Computed values

hcp Cu in P63/mmc, no. 194, (0001) surface plane, 6.3 Å film | r2SCAN meta-GGA (remark: doubtful: it includes the strain energy of another functional's geometry) | surface energy per unit area: 1.56 J/m^2 [measured: Cu (Fm-3m): mean surface energy 1.75 J/m² (in ultra high vacuum or helium)]